Computed values

## amorphous HfO₂ film surface with an areal OH density of 6.7/nm², reaction Hf(NMe2)4 → HfC8H24N4(H)* (in which the surface's O-H bond parts, with what it took from the surface in brackets; Hf(NMe2)4 = tetrakis(dimethylamido)hafnium) at a full inhibitor layer of benzoic acid (bound by PhCOOH + OH* → C7H5O2* + H2O; 5.0 per nm²), less one molecule per cell,, in-plane cell area 1.19 nm²
rev-vdW-DF2//r2SCAN+rVV10 results
remark: not checked against measurements; one patch of a glass that a learned potential made
reaction energy with the products still adsorbed, referenced to the separated reactants: -0.01 eV